First-principles data

Q: What does PET-MAD-S 1.6 (machine-learned potential) give for Sr₄PoS₃ [Pm3̄m, No. 221]?
A: The compression modulus is 47 GPa.

Q: What does r2SCAN give for WPtAu [P4/nmm, No. 129]?
A: The compression modulus is 222 GPa.

Task: estimate the PBEsol result for AlRhF₆ [R3̄, No. 148].
Answer: compression modulus 51 GPa

Task: estimate the PBEsol result for FrRbK₂OI₂ [I4mm, No. 107].
Answer: compression modulus 13 GPa

Task: estimate the LDA result for RhSn2 [Fm-3m].
Answer: compression modulus 124 GPa

Q: What does PBEsol give for TaWMo₂P₄ [Pmm2, No. 25]?
A: The compression modulus is 236 GPa.

Q: What does PET-OMat-S (machine-learned potential) give for Sc₂YGaN₄ [R3m, No. 160]?
A: The compression modulus is 179 GPa.

Task: estimate the MACE-MPA-0 (machine-learned potential) result for SrAlB₂O₆ [R3̄, No. 148].
Answer: compression modulus 97 GPa

Q: What does HSE06 give for AgPtCuAl [Pmmm, No. 47]?
A: The compression modulus is 150 GPa.

Q: What does MACE-MPA-0 (machine-learned potential) give for LiAgB₂Se₄ [I4̄, No. 82]?
A: The compression modulus is 64 GPa.

Q: What does PBEsol give for CuCNTe [R3m, No. 160]?
A: The compression modulus is 42 GPa.

Q: What does PBEsol give for RbSrMg4 [F-43m]?
A: The compression modulus is 21 GPa.